Calculated properties

r2SCAN+rVV10 run on CdAlSbTe (space group Pmn2₁, #31) finished: ρ = 5.11 g/cm3, E_hull (compound itself excluded from the hull) = 6 meV per atom, cohesive energy = 2.96 eV atom⁻¹
DFT (r2SCAN) run on Na₄RuP₄H₂ (space group P4/mnc, #128) finished: ρ = 2.90 g/cm3, E_hull (compound itself excluded from the hull) = 218 meV per atom, cohesive energy = 2.91 eV atom⁻¹, electronic DOS g(EF) = 0.42 per eV per atom
r2SCAN+rVV10 run on LiGdHg₁₀Se₄S₈ (space group P1, #1) finished: ρ = 7.39 g/cm3, E_hull (compound itself excluded from the hull) = 78 meV per atom, cohesive energy = 2.51 eV atom⁻¹
DFT (r2SCAN) run on Rb7Bi4Hf3TaO18 (space group Pm) finished: ρ = 6.68 g/cm3, E_hull (compound itself excluded from the hull) = 52 meV per atom, cohesive energy = 5.09 eV atom⁻¹
DFT (r2SCAN) run on BeGa2O4 (space group R-3) finished: ρ = 4.54 g/cm3, E_hull (compound itself excluded from the hull) = 14 meV per atom, cohesive energy = 5.30 eV atom⁻¹
r2SCAN+rVV10 run on Sr₃P₂O (space group P4/mbm, #127) finished: ρ = 4.20 g/cm3, E_hull (compound itself excluded from the hull) = 19 meV per atom, cohesive energy = 4.46 eV atom⁻¹
r2SCAN+rVV10 run on Hf₂TaTe₂ (space group I4/mmm, #139) finished: ρ = 11.07 g/cm3, cohesive energy = 5.99 eV atom⁻¹, electronic DOS g(EF) = 0.385 per eV per atom
r2SCAN+rVV10 run on NaCaSn₃GeAs₄ (space group R3m, #160) finished: ρ = 5.32 g/cm3, E_hull (compound itself excluded from the hull) = 31 meV per atom, cohesive energy = 3.45 eV atom⁻¹, electronic DOS g(EF) = 0.14 per eV per atom
DFT (r2SCAN) run on Y₃Ni (space group Cmcm, #63), without spin polarization finished: ρ = 5.00 g/cm3, cohesive energy = 4.42 eV atom⁻¹, electronic DOS g(EF) = 1.29 per eV per atom
DFT (r2SCAN) run on η-carbide-type Ti₄Ir₂O finished: ρ = 10.04 g/cm3, E_hull (compound itself excluded from the hull) = -18 meV per atom, cohesive energy = 6.55 eV atom⁻¹, electronic DOS g(EF) = 0.86 per eV per atom
DFT (r2SCAN) run on LaMo₂Si₂C (space group P4/mmm, #123) finished: ρ = 6.74 g/cm3, E_hull (compound itself excluded from the hull) = -41 meV per atom, cohesive energy = 5.87 eV atom⁻¹, electronic DOS g(EF) = 0.46 per eV per atom
r2SCAN+rVV10 run on CsGe6Nb24Te24 (space group P4/m) finished: ρ = 6.08 g/cm3, E_hull (compound itself excluded from the hull) = 7 meV per atom, cohesive energy = 5.12 eV atom⁻¹, electronic DOS g(EF) = 0.13 per eV per atom